DFT results

At the r²SCAN level, BaNi2P2 (I4/mmm, No. 139) shows a modulus of rigidity (G) of 41 GPa and an elastic modulus (E) of 104 GPa.